Computed values

1. BaAl2H8 [R-3m]: r2SCAN + spin-orbit coupling spin-splitting energy ΔE (VB) 0.00 meV, spin-splitting parameter α of the valence band 0.00 eV Å, spin splitting Δ_CB 0.00 meV, k-linear conduction-band spin-splitting coefficient 0.00 eV Å
2. wolframite-type MgWO4 [P2/c]: r2SCAN + spin-orbit coupling spin-splitting energy ΔE (VB) 0.00 meV, spin-splitting parameter α of the valence band 0.00 eV Å, spin splitting Δ_CB 0.00 meV, k-linear conduction-band spin-splitting coefficient 0.00 eV Å
3. CsMgGaBr4 [P21/m]: r2SCAN + spin-orbit coupling spin-splitting energy ΔE (VB) 0.00 meV, spin-splitting parameter α of the valence band 0.00 eV Å, spin splitting Δ_CB 0.00 meV, k-linear conduction-band spin-splitting coefficient 0.00 eV Å
4. CuAl3P2Se2 [P-4m2]: r2SCAN + spin-orbit coupling spin-splitting energy ΔE (VB) 1 meV, spin-splitting parameter α of the valence band 0.08 eV Å, spin splitting Δ_CB 0.00 meV